Simulation summary

| Compound | Symmetry | Case | experiment | Theory | Remark | Result |
|---|---|---|---|---|---|---|
| PtPdZn2 | Pmmm | (110) surface, 4.4 Å film | - | PBE | - | DOS near EF (about ±0.2 eV) 0.278 states/eV per atom |
| body-centered cubic Au | - | - | - | PET-OMat-S (machine-learned potential) | - | C11 139.2 GPa; C12 140.6 GPa; C44 44.52 GPa |
| GeSb₂Te₄ | R3̄m | neutral Ge vacancy (V_Ge), 28-atom supercell | - | r2SCAN+SOC | - | DOS near EF (about ±0.4 eV) 0.435 states/eV per atom |
| InAlS3 | P63/mmc | (10-10) surface, 13.5 Å film | - | LDA | - | mean nearest-neighbor separation 2.378 Å; film thickness t from the outermost nuclear positions 12.73 Å; smallest interatomic separation 2.222 Å |
| HfSSe | P3m1 | neutral S antisite on the Se site (S_Se), 27-atom supercell at +1% (0001) epitaxial strain | - | PBE | - | calculated maximum gap around the Fermi energy 0.794 eV; calculated E_gap (HOMO-LUMO) 0.794 eV |
| C40 NbSi₂(0001) | P6₂22 | film 4.4 angstroms in thickness | - | r2SCAN | - | DOS near EF (about ±0.2 eV) 0.494 states/eV per atom |
| Pd₂GeSi | Pmn2₁ | - | - | revPBE | doubtful: it includes the strain energy of another functional's geometry | ΔEf -0.39 eV/atom |
| LiAgTa2Te6 | C2/m | - | - | PET-OMAD-S (machine-learned potential) | - | ΔEf -0.35 eV/atom |
| TaWN₂(112̄0) | P3m1 | film 7.6 angstroms in thickness | - | PBE | - | calculated bandgap 0.00 eV |
| TiVSi₄(001) | P2/c | film 4.1 angstroms in thickness | - | r2SCAN+rVV10 | - | calculated bandgap 0.00 eV |
| corundum-type Ga₂O₃(101̄1) | - | film 4.1 angstroms in thickness | bulk Ga2O3 (corundum, R-3c): smallest direct gap = 5.32 eV | PBEsol | - | calculated Eg (direct) 2.347 eV |
| B2 TiZn(110) | - | film 10.9 angstroms in thickness | - | optB88-vdW | - | surface energy per unit area 1.98 J m-2 |
| orthorhombic Cu2GeSe3 | Imm2 | (100) surface, 4.0 Å film | - | PBEsol | - | ionisation energy 4.78 eV |
| cubic Laves phase HfZn₂ | - | neutral Zn antisite on the Hf site (Zn_Hf), 24-atom supercell | - | PW91 | - | DOS near EF (about ±0.4 eV) 0.712 states/eV per atom |
| SnGe2Si7 | P1 | - | - | MACE-MPA-0 (machine-learned potential) | - | mean atomic volume 22.3 Å3/atom |
| CoPtSi₄(112̄0) | R3̄m | film 7.8 angstroms in thickness | - | LDA | - | DOS near EF (about ±0.2 eV) 0.423 states/eV per atom |
| Ta₃NbC₄ | Pm3̄m | substitutional W impurity at the Nb site (W_Nb), on 1 of 4 sublattice sites | - | PBE | - | DOS near EF (about ±0.4 eV) 0.331 states/eV per atom |
| CuBi₂LaSe₅ | P3m1 | substitutional Sb impurity at the Se site (Sb_Se) (site 5 of 5), on 1 of 20 sublattice sites | - | PBE+D3 | doubtful | total magnetic moment per cell 0.000 Bohr magnetons; maximum site-projected spin moment 0.000 Bohr magnetons |
| ZrO₂ | Ccce | substitutional Y impurity at the Zr site (Y_Zr), 1-in-8 doping, with +2% equibiaxial strain parallel to (110) | - | PBEsol | - | total magnetic moment per cell 0.933 Bohr magnetons; maximum site-projected spin moment 0.044 Bohr magnetons |
| Ge₂AlSi₁₃ | P1 | pair in the middle configuration | - | PBEsol | - | energy of the pair relative to the two isolated defects -0.007 eV |
| Y₂Al₃InN₆ | C2/m | - | - | vdW-DF-C09 | doubtful: it includes the strain energy of another functional's geometry | ΔEf -1.40 eV/atom |
| CoCu(100) | C2/m | film 4.1 angstroms in thickness | - | PBE | - | mean nearest-neighbor separation 2.422 Å; film thickness t from the outermost nuclear positions 2.162 Å; smallest interatomic separation 2.325 Å |
| Hf₂ZrCN | R3m | substitutional P impurity at the N site (P_N), on 1 of 7 sublattice sites | - | LAK | doubtful: the average over energy may be far from the value at the Fermi level itself, and can even change the other way | DOS near EF (about ±0.4 eV) 0.429 states/eV per atom |
| CdHg₂ZnS₄(010) | Cm | film 8.2 angstroms in thickness | - | MACE-MPA-0 (machine-learned potential) | - | surface energy per unit area 0.22 J m-2 |